DFT results

At the HSE06 (partly with r2SCAN force constants) + Boltzmann transport (3- and 4-phonon and isotope scattering) level, 4H-SiC (P6₃mc, hexagonal) (4H polytype, directionally averaged) (remark: not checked against measurements) shows a κ_lat(200 K) of 1010 W/m-K, a κ_lat(300 K) of 472 W/m-K, a κ_lat(400 K) of 298 W/m-K and a κ_lat(600 K) of 172 W/m-K. Experimentally, it has a thermal conductivity of 4.9 W/(cm K) (4H, very high purity, lightly n-type).